RPBE//rev-vdW-DF2 run on Al/Ni-terminated NiAl(110) with adsorbed CH₃C(CH₂)N (remark: the same calculation in rev-vdW-DF2 missed its lab check) finished: formation energy relative to CH₄(g), NH₃(g) and H₂(g) = 4.17 eV
optB88-vdW//rev-vdW-DF2 run on MoI on Si-precovered Mo(110) (14.3 Si/nm²), lateral cell area: 1.12 nm² (remark: the same calculation in rev-vdW-DF2 missed its lab check on clean surfaces; the surface itself rearranges; an adsorbed state may be short-lived) finished: formation energy relative to Mo(s), HI(g) and H₂(g) = -1.42 eV, E_ads − E_ads(clean surface), positive if weaker = 0.08 eV
HSE run on a-InGaZnO (In:Ga:Zn = 3:1:1) with one O atom replaced by N, Fermi level at E_c, reference states 1/2 N₂ and 1/2 O₂, first shell of the O site before defect formation: Ga 1.86 Å, Zn 2.06 Å, In 2.34 Å, In 2.48 Å (remark: a learned potential made the glass; not checked against measurements, and a related check on crystals missed; a single hole may be bound too weakly; one site in one model) finished: energy of formation for charge state 0 = 4.65 eV
RPBE//rev-vdW-DF2 run on CHCHC on C-precovered Rh(111) (4.0 C/nm²), lateral cell area: 1.01 nm² (remark: the same calculation in rev-vdW-DF2 missed its lab check on clean surfaces; the layer rearranges into a higher form than its reference, and a lower one may exist) finished: energy of formation from CH₄(g) and H₂(g) = 4.81 eV, E_ads − E_ads(clean surface), positive if weaker = 0.58 eV
optB88-vdW//rev-vdW-DF2 run on N/Ti-terminated TiN(100) with adsorbed Ti(HCl)(NH₂)Cl₃ (remark: the same calculation in rev-vdW-DF2 missed its lab check) finished: energy of formation from Ti(s), HCl(g), NH₃(g) and H₂(g) = -8.69 eV
optB88-vdW//rev-vdW-DF2 run on cyclo-C(CC)CCCCHCH adsorption structure on Ru(101̄1) (remark: the same calculation in rev-vdW-DF2 missed its lab check) finished: energy of formation from CH₄(g) and H₂(g) = 9.28 eV
HISS run on substitutional nitrogen impurity (N_O) in an amorphous oxide of In and Ga in the atomic ratio 3:1, O site initially coordinated by four In (2.13, 2.21, 2.31, 2.64 Å), Fermi level at the CBM, chemical potentials from ½N₂ and ½O₂ (remark: a learned potential made the glass; not checked against measurements, and a related check on crystals missed; a single hole may be bound too weakly; one site in one model) finished: energy of formation for charge state 0 = 4.68 eV
r²SCAN run on interstitial F in amorphous InGaZnO4 (cooled at 3 K/ps), at a site where it rests at charge -1 as a fluoride ion, with F bonded to Zn at 2.01 Å, In at 2.10 Å, Zn at 2.44 Å, Fermi level at the conduction band minimum, against ½F2 (remark: a learned potential made the glass; not checked against measurements; one site in one model) finished: energy of formation for charge state -1 = -3.11 eV
rev-vdW-DF2 run on atomic N adsorbed on Si-terminated C49-TiSi2(021) (axes a < c < b) (remark: this method missed its lab check) finished: energy of formation from NH₃(g) and H₂(g) = -0.51 eV
rev-vdW-DF2 run on atomic N adsorbed on Si-terminated tetragonal MoSi2(112) precovered with 9.7 N per nm², lateral cell area: 1.24 nm² (remark: this method missed its lab check on clean surfaces; the surface itself rearranges; the layer rearranges into a lower form than its reference; the layer has a lower arrangement that the search missed; may include a further rebuilding of the surface) finished: energy of formation from NH₃(g) and H₂(g) = 0.28 eV, E_ads − E_ads(clean surface), positive if weaker = 0.39 eV
rev-vdW-DF2 run on Ir(CF₃C(O)CC(CF₃)O)(ads) on Ir(211) (remark: this method missed its lab check) finished: energy of formation from Ir(s), H₂O(g), CH₄(g), HF(g) and H₂(g) = 8.76 eV
HSE run on substitutional nitrogen impurity (N_O) in an amorphous oxide of In and Zn in the atomic ratio 1:2, averaged over sites, Fermi level at E_C, chemical potentials from ½N₂ and ½O₂ (remark: a learned potential made the glass; not checked against measurements, and a related check on crystals missed) finished: energy of formation for charge state +1 = 5.06 eV, energy of formation for charge state -1 = 4.06 eV